First-principles data

* a-InGaZnO4 (cooling rate 270 K/ps), O atom (of a hydroxyl; neighbours Ga at 1.93 Å (which has 4 O), Ga at 2.05 Å (5 O), In at 2.57 Å (5 O); H at 0.982 Å; 0.98 Å from the defect) at interstitial H (charge +1; as a hydroxyl; nearest metals Ga at 2.3 Å, Ga at 2.5 Å, In at 3.2 Å, Ga at 3.4 Å and In at 3.5 Å): LAK with a full core hole on r2SCAN geometries (remark: such values missed their lab check; a learned potential made the glass; includes a lasting rearrangement of the glass) shift of the onset of the O K-edge absorption (relative to the same atom without the defect) 1.77 eV, shift of the centroid of the O K-edge absorption (relative to the same atom without the defect) 0.79 eV